| compound | symmetry | case | theory | binding energy of the first direct exciton [eV] | photon energy of the first optically allowed exciton resonance [eV] | 589 nm refractive index with excitonic contributions included |
|---|---|---|---|---|---|---|
| VSc2PO8 | I-4m2 | 1 + 1 superlattice | HSE06+BSE | 0.882 | 3.955 | 2.134 |